1. rhombohedral AuRhSe2 (R-3m): PET-OMat-S (machine-learned potential) lowest optical phonon at the zone centre (negative if imaginary) 57.99 cm⁻¹
2. monoclinic CsH2KS2 (Pm), ε_biax = +2% in the (100) plane: r2SCAN+SOC volume 28.2 Å³/atom
3. monoclinic AsBi2SSe (C2/m): SevenNet-l3i5 (machine-learned potential) volume 28.9 Å³/atom
4. CsK2CeCl6 (R3): r2SCAN volume 37.2 Å³/atom
5. Ni5Si (Cmmm): r2SCAN volume 10.4 Å³/atom
6. cubic B3InN4 (P-43m), ε_biax = +1% in the (111) plane: GFN1-xTB (tight binding) volume 8.3 Å³/atom
7. monoclinic Mg2Se3TeZn2 (Cm): r2SCAN volume 22.5 Å³/atom
8. rhombohedral CSnTi2 (R-3m): r2SCAN+SOC volume 15.1 Å³/atom